We ran TASK on r²SCAN geometries on P63mc 4H-SiC with 2.78% Tl occupancy of the C sublattice (1.3×10²¹ cm⁻³) (periodic supercell, dopant charge state q = 0, h site next to 4 Si, undoped r2SCAN cell parameters, site point group 3m, SOC not included) (remark: not checked against measurements; another form is close in energy, and other methods may prefer it) and found that its calculated average energy of the third-lowest majority-spin impurity band within the band gap, referenced to the valence band maximum is 2.05 eV, its calculated bottom of the third-lowest majority-spin impurity band in the gap (above the valence band edge) is 1.63 eV, its calculated top of the third-lowest majority-spin impurity band in the gap (above the valence band edge) is 2.36 eV, its filling of the third-lowest majority-spin impurity band in the gap is 83 %, its share on Tl of the third-lowest majority-spin impurity band in the gap is 31 % and its share on Tl's neighbors of the third-lowest majority-spin impurity band in the gap is 24 %.